## amorphous form of InGaZnO4, Zn atom (bonded to 4 O; 3.88 Å from the defect) at interstitial H (charge -1; as H on metal; nearest metals Zn at 1.7 Å, Ga at 1.8 Å, Zn at 2.7 Å, Ga at 2.9 Å and Zn at 3.0 Å)
DFT (r2SCAN) results
remark: not checked against measurements; a learned potential made the glass; usually not the lowest form at this charge; without the cell's charged background, about 0.2 eV higher per unit of positive charge; with the core hole its sign may differ
Zn 1s binding energy shift in the initial-state approximation, relative to the Zn mean in the pristine film: 0.34 eV
Zn 1s BE shift (initial state only, same atom, defective minus pristine): -0.12 eV

## reaction SiBr3N(CH3)2* → SiBr2N(CH3)2* + Br* on C54-TiSi2(111)
non-spin-polarized r2SCAN+rVV10//rev-vdW-DF2 results
remark: the same calculation in rev-vdW-DF2 missed its lab check; these minima needn't be the lowest
forward barrier height from the neighboring reactant-side minimum to the saddle point: 0.610 eV
reverse barrier from the local minimum just after the transition state: 1.041 eV

## the reaction CH3NH* → CH3* + NH* on Al/Ir-terminated IrAl(110)
RPBE//rev-vdW-DF2 results
remark: a lower path, on which other bonds change too, may exist
E_TS − E_IS, with the adsorbed reactant as initial state: 2.11 eV

## amorphous SiO2 with 4.1 OH per nm², reaction O-H* + HfCl4 → O-HfCl3* + HCl at a full inhibitor layer of pivalic acid (bound by tBuCOOH + OH* → C5H9O2* + H2O; 2.8 per nm²), 1.45 nm² cell, gas at 10 Pa
transition-state theory on ωB97M-V//r2SCAN+rVV10 results
remark: not checked against measurements; one patch of a glass that a learned potential made; the slab has a lower form; with estimated vibrations
k_B T² d ln k/dT for the reaction from the adsorbed state at 250 °C: 0.73 eV
decadic logarithm of the rate coefficient in s⁻¹ for reaction out of the adsorbed state at 250 °C: 6.1
decadic logarithm of the reverse reaction rate constant, k in s⁻¹, at 250 °C: 10.9
log10 of the reactive sticking probability at 250 °C: 0.0

## N-adsorbed Ge(100) (θ = 12.5 N/nm², clean starting surface: p(2×2), buckled dimers), 1.28 nm² cell
HSE06//r2SCAN+rVV10 results
remark: a rebuilt layer, which a real surface needn't reach; r2SCAN+rVV10 missed its lab check on level shifts
vacuum level shift relative to the unmodified surface, referenced to the electrostatic potential deep in the slab: 0.18 eV

## an O vacancy with added Cl near the interface of amorphous HfO2 on amorphous In2O3, 0.6 Å into the amorphous In2O3 from interface 1
hybrid DFT (HSE06) results
remark: one site in one model; shallow levels aren't counted
most stable charge state over the full E_F range of the a-In2O3 bandgap: 1 e

## Cu(111)/Ru(0001) (fcc/hcp) contact with 6.8 at./nm² of interfacial Cl, listed from the bottom up, matched at 13:12 surface cells, strained by up to 1.4%, each crystal's close-packed rows turned from the last one's by 16°
PBEsol + Landauer transport results
remark: the same calculation in r2SCAN missed its lab check on sharp joins of pure metals; an idealized interface
area-normalized resistance: 2.48 fΩ m²
average probability that an electron coming from the lower Cu is reflected: 72.0 %
R̄ (incident from top Ru): 81.9 %
area-normalized Landauer conductance: 0.3105 ×10¹⁵ S/m²

## gaseous W(NH2)3, name: triamidotungsten
ωB97M-V without VV10//ωB97X-D3(BJ) results
remark: not checked against measurements
average static electronic dipole polarizability: 11.2 Å³

## monolayer SnSe in the SnS structure, at +4% strain along the armchair axis with the other axis held, uniform polarization reversal at fixed lattice
DFT (r2SCAN) results
remark: not checked against measurements
activation barrier for polarization switching: 196.51 meV per 4-atom cell

## α-AlF3(01-12) at the pentacoordinated surface site, reaction AlCl* + F* + HCl(g) → AlCl2* + HF(g) at a top Al atom (originally bonded to 5 F), 1.92 nm² cell
rev-vdW-DF2//r2SCAN+rVV10 results
remark: not checked against measurements; a state may be metastable
reaction energy of the ligand's uptake: 0.54 eV

## ceria (CeO2) (Fm-3m), interstitial F
r2SCAN with HSE06 band edges results
remark: a lower state may be missing; the guest may have taken a host atom's site; a charge may not be stable; a further charge may be stable
most positive stable charge state: 3 e

## tantalum at the (10-13)[1-210] symmetric tilt grain boundary in hcp ruthenium, substituting for Ru 3.6 Å from the boundary plane, one solute atom per 0.67 nm²
DFT (r2SCAN) results
remark: this method missed its lab check
segregation energy relative to a substitutional site in bulk Ru (negative = favorable segregation): -0.02 eV

## Si (Fd-3m, #227), Si vacancy at the perfect 60° dislocation, Burgers vector 1/2⟨110⟩, line along ⟨110⟩, glide plane (111), core structure: glide set, with a 5/7 ring and its core atoms paired along the line, one defect per 15.4 Å of line
HSE06 on r2SCAN geometries results
remark: not checked against measurements
equilibrium charge state q at the dislocation core for E_F = E_VBM + E_g/2: 0.00 e
lowest-formation-energy charge state in the bulk crystal, E_F at midgap: 0.00 e
charge transition level ε(+2/+1) in the bulk, relative to the VBM: 0.08 eV
charge transition level ε(+1/0) in the bulk, relative to the VBM: 0.12 eV
charge transition level ε(0/-1) in the bulk, relative to the VBM: 0.79 eV
charge transition level ε(-1/-2) in the bulk, relative to the VBM: 0.94 eV

## MoSi2 (I4/mmm, #139), free-standing 0.59 nm thick (101) film, 6 atomic layers, both faces Si-terminated and cut 0.99 Å above the next Mo layer, with 7.4 O atoms/nm² adsorbed in an ordered layer on the top face, 300 K, current along [1-1-1]
PBEsol on rescaled r2SCAN geometries results
remark: not checked against measurements
ballistic conductance normalised to width: 3.32 G₀/nm
ballistic electrical conductance divided by cross-section area: 0.435 ×10¹⁵ S/m²
ballistic conductance per area normalized to the bulk value: 2.80
σ/σ_bulk in the constant relaxation time approximation with τ = τ_bulk: 0.904
ballistic conductance relative to the clean film along the same crystal direction: 0.734

## As2KRh2 (I4/mmm, #139), r2SCAN structure
LAK results
ρλ along the a axis at constant λ: 17.6 ×10⁻¹⁶ Ω m²
product of bulk resistivity and electron mean free path for current along c, with constant mean free path: 150 ×10⁻¹⁶ Ω m²
resistivity × mean free path (constant MFP, based on direction-averaged conductivity): 25.0 ×10⁻¹⁶ Ω m²

## aqueous Ga-As scission with OH⁻ as the etching species (Ga(OH)2(H2O)-AsH2 cluster for GaAs), 3 further explicit waters, etchant at 1 mol/L, hydrolysis
DLPNO-CCSD(T)/CBS//B3LYP-D4 plus ωB97M-V/SMD solvation results
remark: this method missed its lab check; the change with temperature is unreliable; the metal has fewer neighbors than in many solids, so may react far more easily than its film; the metal may hold too few waters; ωB97M-V's barriers on metals are below measured ones
common logarithm of the transition-state theory (TST) rate per bond per second in 1 molar etchant at 80 °C: -0.2

## hydrogenated amorphous silicon carbonitride (SiCN:H) with 39% H (modelled as Si36N22C28H54), reaction Si-CH3 + HBr → Si-Br + CH4 of one molecule with one Si-CH3 bond, at one 1.87 Å bond picked for a low product, with the attacked Si bonded to 2 N and 2 C, and the leaving C to 3 H and 1 Si at angles of 110°, 111° and 113° to the bond
r2SCAN+rVV10 results
remark: not checked against measurements; the glass is a bond-switching model
insertion energy of the intact molecule from the gas phase to a site beside the bond in the empty glass: 0.26 eV

## cation-deficient wurtzite AlN with 6.25% of cation sites vacant to compensate Hf on 18.8% of cation sites, stress-free, one quasi-random Al36Hf9N48 cell
hybrid DFT (HSE06) results
longitudinal acoustic velocity along c (open circuit): 7.49 km s⁻¹

## clean α-Al2O3(0001), C atom (bonded to H and 2 C; one of 3 alike) of intact adsorbed pyridine, coverage 0.73 per nm²
r2SCAN on r2SCAN+rVV10 geometries results
remark: less sure, as electrons probably drifted into a level that the hole pulls down
Bader charge of C with the core hole (hole charge included): -1.23 e
Bader electrons gained by the adsorbate upon core-hole creation (overestimates the charge transfer): 0.18

## La,F-codoped polar orthorhombic Hf0.5Zr0.5O2 (Pca2₁) with La on 12.5% of cation sites and F on 6.25% of anion sites, stress-free, one quasi-random Hf14Zr14La4O60F4 cell, uniform polarization reversal with oxygen crossing the cation planes, through Pbcm
DFT (r2SCAN) results
remark: the same calculation in r2SCAN+rVV10 missed its lab check; real films switch at far lower fields
intrinsic coercive field from the maximum slope of the switching path, forward: 16.1 MV/cm
intrinsic coercive field for backward switching, from the steepest slope of the energy path: 14.9 MV/cm

## perovskite-structured SrTiO3, (001) film at -3% biaxial strain, space group I4cm
r2SCAN+rVV10 results
remark: not checked against measurements
O weight at the valence band maximum (VBM): 0.96
Ti character of the CBM: 0.95

## a-GaZnO (Ga:Zn = 1:2), O atom (bonded to 1 Ga and 2 Zn; to 1 Ga and 3 Zn without the defect; 2.98 Å from the defect) at interstitial H (charge -1; as a hydroxyl; nearest metals Ga at 2.3 Å, Zn at 2.4 Å, Ga at 2.7 Å, Ga at 2.8 Å and Zn at 2.9 Å)
HSE06 on r2SCAN geometries results
remark: such values missed their lab check; a learned potential made the glass; metals trap two of the electrons, and in HSE06 such forms are almost never as stable as charge +1
electric quadrupole coupling constant C_Q of the O-17 nucleus: 5.16 MHz

## surface reaction COOH_ads → CO2_ads + H_ads on single-crystal Ir(111)
optB88-vdW//rev-vdW-DF2 results
remark: not checked against measurements
Δ_rE for separately adsorbed species: 0.20 eV

## freestanding HfO2 membrane with (101) faces and 5 cation layers, derived from the tetragonal P42/nmc polymorph, indexed on a 3.6 × 3.6 × 5.2 Å cell, with 1 HF taken up on each face per 45 Å² cell
r2SCAN+rVV10 results
remark: not checked against measurements
tensile (+) or compressive (−) surface stress along the cell's 7.13 Å axis: 2.05 N/m
in-plane surface stress normal to the 7.13 Å lattice vector (positive = tensile): 3.66 N/m
absolute value of the shear surface stress τ_xy with x parallel to the 7.13 Å lattice vector: 1.18 N/m

## fcc-Ir(111)/bcc-Mo(110)/fcc-Ir(111) double interface enclosing 2 atomic planes of Mo, listed from the bottom up, matched at 15:14:15 surface cells, strained by up to 1.4%, each crystal's close-packed rows turned from the last one's by 11° then 11°, the two leads aligned
DFT-PBEsol results
remark: the same calculation in r2SCAN missed its lab check; an idealized interface; a layer is distorted or partly rebuilt; a lower structure may exist
work of adhesion between the Mo and the upper Ir: 6.11 J/m^2

## Si-O bond breaking by acid hydrolysis (H3O⁺, aqueous) in the Si(OH)3-OSi(OH)3 cluster model of SiO2, 4 further explicit waters, etchant at 1 mol/L, associative path
ωB97M-V/C-PCM//B3LYP-D4 results
remark: this method missed its lab check; the change with temperature is unreliable; probably too high, as the hydronium must stay beside the bond
common logarithm of the transition-state theory (TST) rate per bond per second in 1 molar etchant at 80 °C: -1.0
common logarithm of the transition-state theory (TST) rate per bond per second in 1 molar etchant at 160 °C: -0.4

## a shorted capacitor of polar (Pca21) Hf0.5Zr0.5O2 (001) between Mo(001) electrodes, 8 cation planes thick, ordered alloy, bcc Mo strained to fit the film, abrupt single-domain model, polarization counted from cubic fluorite
PBEsol on r2SCAN+rVV10 geometries results
remark: not checked against measurements; the electrode is strained by up to 5.6%
electric field across the film thickness (negative when opposing the polarisation): 1.4 MV/cm

## gaseous Cu(dmap)2⁻, singlet, rearranged, anion of: bis(1-dimethylamino-2-propoxo)copper
ωB97X-D3(BJ) results
ZPE correction: 9.330 eV

## amorphous indium gallium zinc oxide (In:Ga:Zn = 1:1:4 in atomic ratio) with interstitial oxygen, at a site where it rests at charge 0 as a peroxide ion, with O bonded to Zn at 1.94 Å, Zn at 2.02 Å, Zn at 2.26 Å, and O bonded to In at 2.11 Å, In at 2.19 Å, Fermi level at the conduction band minimum, against ½O2
hybrid DFT (HSE06) results
remark: a learned potential made the glass; not checked against measurements, and a related check on crystals missed; a single hole may be bound too weakly; one site in one model
formation energy of the defect in the -1 charge state: 0.74 eV

## β-Si3N4 (P63/m), C on Si's site next to interstitial H, net spin 1 μB at charge -2 and 0 μB at charge -3, in a metastable form at charge -2
DD-r2SCAN results
remark: one charge is never the lowest (negative U); the carrier changes its orbital on the way; such barriers missed their lab check, and real ones can be far lower
classical barrier for electron capture at charge state -2 (configuration-coordinate diagram): 0.02 eV
electron capture barrier from Marcus theory (initial charge state -2): 0.00 eV
Marcus barrier for hole capture in charge state -3: 0.43 eV

## reaction cyclo[C(CH2CH3)CH2CH2CHCH]* → EtCpH* + H* on Ni-terminated δ-Ni2Si(100) (axes b < a < c), EtCpH: 1-ethylcyclopentadiene
rev-vdW-DF2 results
remark: not checked against measurements
Δ_rE for separately adsorbed species: -0.28 eV

## 4H-CSi (P63mc, #186), (Ti_{Si}–V_{Si}) defect complex, 4H polytype, charge -3, spin 1/2, on the hexagonal site of Si and the quasi-cubic site of Si, about C1 symmetry, nucleus: C with 3 Si at 1.80 to 1.82 Å, 3.37 Å from the atom with the most spin
hybrid DFT (HSE06) results
atomic spin population (Voronoi partitioning): 0.057 electrons
spin-up minus spin-down s occupation in the atom's PAW sphere: 0.003 electrons
PAW-sphere p spin population of the atom: 0.031 electrons